First-principles data

RPBE//r2SCAN+rVV10 gives the reaction O-H* + SiH2(NEt2)2 → O-SiH2(NEt2)* + HNEt2 (first ligand exchange) on hydroxylated bixbyite In2O3(111) (3.4 bridging OH nm⁻²) (1.78 nm² cell) (remark: not checked against measurements) a reaction energy from separated reactants to separated products of -0.01 eV, an energy change from the separated reactants to the separated products, at the energetically preferred site found of -0.18 eV, a product-complex energy relative to the separated reactants (products adsorbed, not yet desorbed) of 0.93 eV and an E_des (product) of -0.93 eV.
ωB97M-V//r2SCAN+rVV10 predicts that H2O2(ads) on bare monoclinic-phase HfO2(001) (coverage 0.95 per nm², intact) (remark: the surface is metastable, as it has a lower form; at best metastable, as a reacted form is lower in r2SCAN+rVV10; a bond of the surface opens) has a binding energy to the surface (negative if bound) of -1.69 eV.
HSE06 hybrid DFT predicts that an Ag-on-Al substitution (AgAl) in monoclinic ScAl7N8 (Cm, monoclinic) (an ordered alloy, on the 2a site with 4 N neighbours at a mean 1.91 Å, with the pure elements as reservoirs) (remark: not checked against measurements) has an energy of formation for net charge -1 with the electron chemical potential at the VBM of 9.64 eV and an energy of formation for net charge -2 with the electron chemical potential at the VBM of 11.89 eV.
r2SCAN meta-GGA predicts that an O atom (bonded to 1 In, 1 Ga and 1 Zn; 3.02 Å from the defect) at an O vacancy with one H 2.8 Å away (charge -1; as H on metal; the missing O was bonded to 2 Ga and 2 Zn; the metals nearest to the vacant site are Ga at 1.5 Å, Ga at 1.6 Å, Zn at 2.5 Å, Zn at 2.8 Å and Ga at 3.6 Å) in a-InGaZnO4 (low density, 5.24 g/cc) (remark: not checked against measurements; a learned potential made the glass; metals trap two of the electrons, and in HSE06 such forms are almost never as stable as charge +1; without the cell's charged background, about 0.2 eV higher per unit of positive charge; with the core hole its sign may differ) has an O 1s XPS binding energy shift (initial-state approximation) referenced to the mean of all O sites in the defect-free film of -0.10 eV and an O 1s binding energy shift in the initial-state approximation, relative to the same atom without the defect of -0.35 eV.
r2SCAN meta-GGA gives Cr at the Σ13 (431)[-111] symmetric tilt grain boundary in bcc Mo (one solute atom per 1.01 nm²) (remark: not checked against measurements) a free surface segregation energy E_seg (bulk Mo substitutional reference, most stable site on either fracture surface, exothermic negative) of -0.57 eV.
DD-r2SCAN predicts that a Ga-on-Si substitution neighboring a Cl-on-C substitution (GaSi–ClC) in 4H-silicon carbide (P63mc, hexagonal) (in its lowest form at each charge) (remark: not checked against measurements) has a (+/0) thermodynamic transition level above the valence band edge of 2.63 eV, a d(ET − EV)/dp, +1/0 level of 5 meV/GPa and a d[EC − ε(+1/0)]/dP of -2 meV/GPa.
r2SCAN-D4//rev-vdW-DF2 predicts that CdBr2(s) (layered structure, space group R-3m, 1 formula unit per primitive cell) (remark: the same calculation in rev-vdW-DF2 missed its lab check on differences between like compounds; melting and decomposition are ignored; the volume may be wrong, to judge by measurements) has a vapour pressure at 25 °C expressed as log₁₀(p/Pa) of -15.2, a vapour pressure at 350 °C expressed as log₁₀(p/Pa) of -0.2, a vapour pressure at 400 °C expressed as log₁₀(p/Pa) of 0.8, a vapour pressure at 450 °C expressed as log₁₀(p/Pa) of 1.6 and a subl. temp. (VP = 1 mmHg) of 755 K.
G0W0@ωB97X-D3(BJ)//ωB97X-D3(BJ) gives gaseous IrF4 (name: iridium tetrafluoride) (remark: not checked against measurements) a negative of the energy of occupied level 1 relative to vacuum, counted from the highest, degenerate levels grouped of 12.4 eV, a negative of the energy of occupied level 2 relative to vacuum, counted from the highest, degenerate levels grouped of 12.7 eV, a negative of the energy of occupied level 3 relative to vacuum, counted from the highest, degenerate levels grouped of 13.1 eV, a negative of the energy of occupied level 4 relative to vacuum, counted from the highest, degenerate levels grouped of 13.5 eV, a negative of the energy of occupied level 5 relative to vacuum, counted from the highest, degenerate levels grouped of 14.6 eV and a negative of the energy of occupied level 6 relative to vacuum, counted from the highest, degenerate levels grouped of 14.9 eV.
LAK on r2SCAN geometries gives a Ga atom (bonded to 4 O; 3.64 Å from the defect) at an O vacancy (charge 0; the missing O was bonded to 1 In and 2 Ga; nearest metals Ga at 1.2 Å, In at 2.2 Å, Ga at 2.6 Å, Ga at 2.8 Å and Ga at 3.5 Å) in indium gallium oxide (amorphous, 1 In per 2 Ga) (remark: such values missed their lab check; a learned potential made the glass) a ⁷¹Ga quadrupolar coupling constant C_Q of -20.7 MHz.
rev-vdW-DF2 gives the band of the C-H stretch of CH bonded to two C and Hf (10 modes per cell) at the reacting site after the step O-H* + HfCp2Cl2 → O-Hf(C5H5)2Cl* + HCl on α-cristobalite SiO2(101) with a single-silanol density of 4.9 nm⁻² (1.6 nm² cell) (remark: such values missed their lab check in r2SCAN+rVV10; the product may have lower forms) an intensity-weighted band centre (harmonic) of 3147 cm^-1.
r2SCAN meta-GGA gives a Ga monovacancy neighboring a B-on-Ga substitution (VGa–BGa) in wurtzite gallium nitride (charge 0, C1 symmetry, local vibrational mode: the 5th highest of 6, in a phonon gap) (remark: the ground state's spin is unsure) a fractional contribution of the defect's boron atom to the kinetic energy of the mode of 0.23, a fractional contribution to the kinetic energy of the mode from one nitrogen atom located 1.59 Å from the defect boron of 0.23, a fractional contribution to the kinetic energy of the mode from one nitrogen atom located 1.67 Å from the defect boron of 0.13, a KE(N)/KE(mode) for N at 1.65 Å from defect B (higher ratio of 2 such atoms) of 0.12, a fraction of the mode's kinetic energy on an N atom 1.65 Å from the defect's B (smaller fraction of 2 such atoms) of 0.09 and an angle between the c axis and the displacement of the defect B atom of 49 degrees.
r2SCAN meta-GGA gives an O vacancy near the interface of amorphous SiO2 on amorphous InGaZnO4 (model 2) (0.5 Å into the amorphous InGaZnO4 from interface 2, total charge 0, reaction: the O vacancy + H2 → 2 H on its cations) (remark: one path at one site in one model; not checked against measurements) a forward activation energy of 1.16 eV, a reverse barrier of 2.16 eV and a reaction energy of -1.00 eV.
LAK on r2SCAN geometries predicts that heavily magnesium-doped InAlP2 (P-4m2) with 12.5% indium-site substitution (1.4×10²¹ cm⁻³) (ordered alloy, periodic array of neutral dopants, at the undoped r2SCAN lattice, no spin-orbit coupling) (remark: not checked against measurements) has a valence band maximum relative to the Fermi level in the undoped crystal with the same hole density and a uniform neutralising background of 0.279 eV.
r2SCAN+rVV10//rev-vdW-DF2 predicts that Cu(hfac)(cod) adsorbed on Al/Cu-terminated η2-CuAl(001) (axes b < c < a) (cod: 1,5-cyclooctadiene, hfac: hexafluoroacetylacetonate) (remark: the same calculation in rev-vdW-DF2 missed its lab check on binding energies; an adsorbed state has a lower form, perhaps behind a barrier; some starts fell apart, so it may be short-lived) has an adsorption Gibbs free energy ΔG_ads(T, p) at T = 200 °C and p = 10 Pa, harmonic approximation of -2.01 eV, an adsorption Gibbs free energy ΔG_ads(T, p) at T = 300 °C and p = 10 Pa, harmonic approximation of -1.69 eV and an adsorption Gibbs free energy ΔG_ads(T, p) at T = 400 °C and p = 10 Pa, harmonic approximation of -1.37 eV.
optB88-vdW//rev-vdW-DF2 predicts that the reaction CoCl2* + Si* → CoCl* + SiCl* on Co/Si-terminated CoSi2(110) (remark: this method puts whole depositions too far uphill) has a ΔE_rxn (species adsorbed separately) of -1.00 eV.
HSE06 hybrid DFT gives N on O's site in monoclinic ZrO2 (P21/c) (on the O site with 3 Zr neighbours at a mean 2.09 Å, net spin 0 μB at charge +1 and 1 μB at charge 0) (remark: one charge is never the lowest (negative U)) a (+/0) thermodynamic transition level above the valence band edge of 2.02 eV and a (+/0) thermodynamic transition level below the conduction band edge of 3.27 eV.